Computed values

Compound  Symmetry  Theory  Result
ScHf2Ni4Si4  Immm, orthorhombic  r²SCAN  N_3d(E_F) of Sc in states/(eV·Sc atom) 0.99; N_5d(E_F) of Hf in states/(eV·Hf atom) 0.47; N_3d(E_F) of Ni in states/(eV·Ni atom) 0.72; N_3p(E_F) of Si in states/(eV·Si atom) 0.28
CoGa2Al6  Immm, orthorhombic  r²SCAN  shear modulus G 48.6 GPa; Young's modulus E 123 GPa; transverse contraction ratio 0.27; crystal density 3.92 g/cm3; incompressibility K 89.5 GPa; Ranganathan–Ostoja-Starzewski anisotropy index 1.4
Sr12P5N2  C2/m, monoclinic  r2SCAN+rVV10  K_0 39 GPa
AuBi2As  R-3m, rhombohedral  r2SCAN+rVV10  electron occupation of the 4s subshell per arsenic atom 1.8; mean energy of the filled arsenic 4s states measured from the Fermi level -10.66 eV; electron occupation of the 4p subshell per arsenic atom 3.5; mean energy of the filled arsenic 4p states measured from the Fermi level -3.00 eV